MgCdSi2Sb2As2 in C2 by r2SCAN+rVV10 (remark: doubtful: it includes the strain energy of another functional's geometry) → formation energy from the elements -0.1 eV/atom